Simulation summary

## amorphous In-Ga-Zn oxide (In:Ga:Zn = 4:1:1), O atom (bonded to 3 In; 3.13 Å from the defect) at an O vacancy holding one H (charge -1; as H on metal; the missing O was bonded to 4 In; nearest metals In at 1.6 Å, In at 2.0 Å, In at 2.3 Å, In at 2.7 Å and In at 3.8 Å)
LAK on r2SCAN geometries results
remark: such values missed their lab check; a learned potential made the glass; it may ionize in a larger cell; metals trap two of the electrons, and in HSE06 such forms are almost never as stable as charge +1
C_Q(¹⁷O): 4.57 MHz

## zinc-blende Ge0.5Si0.5, Cd replacing Si (Cd(Si)), ordered model, q = -2
DFT-HSE06 results
cadmium–germanium distance for the 4 closest germanium neighbors: 2.50 angstrom
longitudinal force constant Φ_L(Cd–Ge) for the 4 Ge atoms nearest to Cd: 7.1 eV/Å²

## Si3H8* dissociating to SiH3SiH2SiH2* + H* on Ni/Si-terminated NiSi(111) at 1.3 iPr-amd/nm², 1.54 nm² cell, iPr-amd: N,N'-diisopropylacetamidinate
r2SCAN+rVV10//rev-vdW-DF2 results
remark: the same calculation in rev-vdW-DF2 missed its lab check on clean surfaces' barriers; getting through the layer probably has a higher barrier; the clean surface's cell may differ in width; the top lies below the separated reactants or products
coverage-induced shift of the transition-state energy from its clean-surface value, both relative to the gas phase: 0.17 eV

## F on N's site near the interface of Al2O3 on GaN(0001), 0.4 Å into the GaN from interface 1, the Ga face, (0001), of GaN against Al2O3
DFT-HSE06 results
remark: one site in one model; includes a wider rearrangement of the stack; this method missed its lab check
thermodynamic charge-state transition energy (+2/0) from the valence band top of GaN: 2.20 eV

## otherwise H-terminated InN(0001)-(2×2) with N adatoms, reaction SiH3* + H* → SiH4(g) (recombinative desorption) at an adatom and the nearest rest atom (N-SiH3 and In-H), 1.30 nm² surface cell
HSE06-D3(BJ)//r2SCAN+rVV10 results
remark: not checked against measurements; a structure isn't fully relaxed; the reference surface relaxed to a lower form
reaction energy including product desorption: 3.48 eV
E_des of the gaseous product: 0.52 eV

## Y-for-Ta substitution in amorphous TaB2, averaged over sites
DFT-r2SCAN results
remark: not checked against measurements; a learned potential made the glass
substitutional formation energy referenced to bulk Y and bulk Ta: 0.47 eV

## gas-phase ligand-exchange reaction Hf(CH3O)2(CH3)2 + Al(CH3)3 → Hf(CH3O)(CH3)3 + Al(CH3O)(CH3)2
collision-limit rate theory on CCSD(T)//ωB97X-D3(BJ) results
remark: not checked against measurements; no saddle was found, and the real rate may be far lower; the pair may be trapped as a complex
log10 of an upper limit on the rate constant (cm³ molecule⁻¹ s⁻¹) at 100 °C in the high-pressure limit: -16.4
log10 of an upper limit on the rate constant (cm³ molecule⁻¹ s⁻¹) at 200 °C in the high-pressure limit: -14.8
log10 of an upper limit on the rate constant (cm³ molecule⁻¹ s⁻¹) at 300 °C in the high-pressure limit: -13.7
log10 of an upper limit on the rate constant (cm³ molecule⁻¹ s⁻¹) at 400 °C in the high-pressure limit: -13.0

## CoCl adsorbed on Al/Co-terminated CoAl(110) precovered with 17.6 Co per nm², 0.91 nm² cell
optB88-vdW//rev-vdW-DF2 results
remark: the same calculation in rev-vdW-DF2 missed its lab check on clean surfaces; an adsorbed state may be short-lived
formation energy relative to Co(s), HCl(g) and H2(g): -0.95 eV

## aqueous W-O scission with HF as the etching species (WO2(OH)-OWO2OH cluster for WO3), 3 additional explicit water molecules, 1 M etchant, pathway in which the metal first binds the incoming group
LC-ωPBE-D3(BJ)/SMD//B3LYP-D4 results
remark: this method missed its lab check; includes the metal's uptake of water; the metal may hold too few waters; forms with a further bridge, which can be much lower, were left out
G(reactant complex) − G(separated reactants) at 25 °C: -21.4 kJ/mol
Gibbs free energy of the first intermediate (bond intact, new non-water ligand on the metal) relative to the separated reactants at 25 °C: -63.0 kJ/mol
Gibbs energy ΔG of transition state 2 (transfer of hydrogen) relative to the infinitely separated reactants at 25 °C: -11.2 kJ/mol
Gibbs free energy of the second intermediate (bond intact, new non-water ligand on the metal) relative to the separated reactants at 25 °C: -41.2 kJ/mol
Gibbs free energy of TS3 (W-O bond cleavage) relative to the separated reactants at 25 °C: -15.3 kJ/mol

## SiH3N(CH3)2 on Si-terminated tetragonal WSi2(112) with 4.8 CH3 nm⁻² preadsorbed, surface cell area 1.24 nm²
RPBE//rev-vdW-DF2 results
remark: the same calculation in rev-vdW-DF2 missed its lab check on clean surfaces; it binds differently on the clean surface
change in adsorption energy relative to the clean surface (positive = weaker binding): 0.49 eV

## Mo(110)-(2×1) with 0.5 ML of O in threefold hollow sites, C atom (bonded to 3 F and C; one of 2 alike) of intact adsorbed hexafluoroacetylacetone (enol), 0.89 nm⁻² coverage
PBEsol ΔSCF on r2SCAN+rVV10 geometries results
remark: not checked against measurements; at best metastable, as a reacted form is lower
core-level C 1s binding-energy shift (relative to C bonded to 3 F and C in gaseous Hhfac, a mean over 2 such atoms, after adding the adsorbate-free surface's work function): -2.08 eV

## reaction Ni(CH2CHCH2)(Cp)* → Ni(cyclo[CCHCHCHCH])(CH2CHCH2)* + H* on Al/Ni-terminated NiAl(110) precovered with 22.4 Ni per nm², surface cell area 0.94 nm²
RPBE//rev-vdW-DF2 results
remark: the barrier may be too high, as the path starts above the reactants' lowest state; only an estimate, as no saddle converged; it binds differently on the clean surface
coverage-induced shift of the transition-state energy from its clean-surface value, both relative to the gas phase: -1.70 eV

## decomposition of surface-bound SiH2F to surface-bound SiHF and hydrogen adatom on Ir(100)
harmonic transition-state theory on rev-vdW-DF2 results
remark: this method missed its lab check on barriers; no saddle, as the path falls straight to the products; a reactant or product has no intact minimum
log10 of the reverse rate constant in s⁻¹ at 300 °C, per site at unit coverages: 0.5

## In-Ga-Zn oxide (amorphous, 1:2:1 metal atomic ratio), O atom (bonded to 1 In, 1 Ga and 1 Zn; 3.10 Å from the defect) at an O vacancy (charge +2; the missing O was bonded to 1 In, 1 Ga and 1 Zn; nearest metals In at 2.1 Å, Zn at 2.3 Å, Ga at 2.6 Å, Ga at 3.7 Å and Ga at 3.9 Å)
LAK on r2SCAN geometries results
remark: such values missed their lab check; a learned potential made the glass
C_Q(¹⁷O): 4.59 MHz

## elementary step AlI3(ads) + CuCl(ads) → AlClI3(ads) + Cu(ads) on θ-CuAl2(101) (Al/Cu termination)
optB88-vdW//rev-vdW-DF2 results
remark: the same calculation in rev-vdW-DF2 missed its lab check; the path's real top is probably higher; only an estimate, as no saddle converged; further bonds break past the saddle
reaction barrier referenced to the separately adsorbed reactants: 0.45 eV

## rhombohedral BaTiO3 (space group R3m), Si on O's site
r2SCAN with HSE06 band edges results
zero-phonon line (ZPL) for hole capture at q = +2: 2.86 eV
lattice relaxation energy for hole capture by the +2 charge state: 0.69 eV
⟨ħω⟩ (h⁺ capture, initial q = +2): 77 meV
lower bound on the HR factor for hole capture at charge +2: 9.0
classical activation energy for non-radiative capture of a hole by the defect with charge +2: 1.69 eV
emission linewidth at 300 K for hole capture by the +2 charge state: 0.57 eV